DFT results

Task: estimate the DD-PBE0 on HSE06 geometries result for a defect pair of a N substitutional on O and a Si-on-Hf antisite in hafnon (HfSiO4) (charge -2, spin 1/2, about C1 symmetry).
Answer: integrated spin density summed over all Hf sites 0.01 electrons, integrated spin density summed over all N sites 0.06 electrons, integrated spin density summed over all O sites 0.28 electrons and integrated spin density summed over all Si sites 0.64 electrons

Task: estimate the PBEsol (partly with r2SCAN force constants) + T-matrix result for C on Hf's site in monoclinic HfO2 in P21/c (charge -4, C relaxed off the site, like an interstitial beside a vacancy) (remark: not checked against measurements; the defect's scattering is probably a little low; a charged defect's resonance can depend on the cell's size; the host's anharmonic force constants fit less well than usual).
Answer: lowest-lying phonon scattering resonance frequency, phase-shift derived, sharp or broad 3.0 THz

Task: estimate the RPBE on r2SCAN geometries result for In on a lattice site in hexagonal Os in P6_3/mmc (remark: not checked against measurements).
Answer: E_sol(In) vs. bulk In 2.25 eV

Task: estimate the HISS result for a C substitutional on La in hexagonal La2O3 (net spin 0 μB at charge +1 and 1 μB at charge 0) (remark: one charge is never the lowest (negative U); from an extrapolated curve; such barriers missed their lab check, and real ones can be far lower).
Answer: classical electron-capture energy barrier from the crossing of the configuration-coordinate curves, initial charge +1 0.09 eV and Marcus barrier for electron capture in charge state +1 0.09 eV

Q: What does optB88-vdW//rev-vdW-DF2 give for the breakup of surface-bound Mo(C6H6)2 into adsorbed Mo(C6H6) and C6H6 fragments on the (321) face of molybdenum already carrying 6.6 CO per square nanometer (1.67 nm² cell) (remark: the same calculation in rev-vdW-DF2 missed its lab check on clean surfaces' barriers; the saddle has no imaginary mode on a rigid slab; a lower path may have been missed)?
A: The transition-state energy referenced to the vapour-phase reactant is -2.73 eV.

Task: estimate the r2SCAN result for a defect pair of a Ti substitutional on Ga and an O vacancy in monoclinic Ga2O3 (on the Ga site with 6 O neighbours at a mean 2.00 Å and the O site with 3 Ga neighbours at a mean 1.87 Å, net spin 1 μB at charge +2 and 0 μB at charge +1, in a metastable form at charge +2) (remark: one charge is never the lowest (negative U); the pair isn't bound at some charges; this method missed its lab check).
Answer: (2+/1+) CTL above the VBM 0.79 eV and (2+/1+) CTL below the CBM 2.23 eV

Task: estimate the HSE06 ΔSCF on r2SCAN+rVV10 geometries result for a Zr atom (in C9H17N2Zr; bonded to 2 N and 5 C, and to Si of the surface) of the adsorbed product of the step Si-H* + ZrCp(NMe2)3 → Si-Zr(C5H5)(NMe2)2* + HNMe2 on H–Si(100)(2×1) with one Si–H bond per dimer atom (coverage 0.85 per nm²) (remark: not checked against measurements; the product may have lower forms; less sure for a transition metal in a compound).
Answer: ΔBE Zr 3d5/2 vs. isolated ZrCp(NMe2)3 molecule (Zr bonded to 3 N and 5 C) -0.27 eV

Task: estimate the harmonic transition-state theory on r2SCAN+rVV10//rev-vdW-DF2 result for the decomposition of surface-bound IrH(PF3)4 to surface-bound Ir(PF3)4 and H on Ir(111) with 3.7 coadsorbed N atoms per nm² (1.61 nm² cell) (remark: the same calculation in rev-vdW-DF2 missed its lab check on clean surfaces' barriers; the barrier may be too low, as DFT didn't follow the whole path; any barrier to entering the layer is left out).
Answer: log10(s_r) at 300 °C, with s_r the reactive sticking coefficient without blocking by the layer -0.2